compound & system & method & remark & C_Q(¹⁷O) [MHz] & electric-field-gradient (EFG) asymmetry η \\
\hline
InGaZnO₄ (amorphous, quench rate = 3 K/ps) & O atom (neighbours Ga at 1.88 Å (which has 4 O), Ga at 1.89 Å (3 O), Ga at 1.92 Å (4 O); 3.01 Å from the defect) at an O vacancy (charge 0; the missing O was bonded to 1 In and 2 Ga; nearest metals Ga at 1.7 Å, In at 1.9 Å, Ga at 2.4 Å, In at 3.3 Å and Ga at 3.4 Å) & DFT-r2SCAN & such values missed their lab check; a learned potential made the glass & 5.14 & 0.60 \\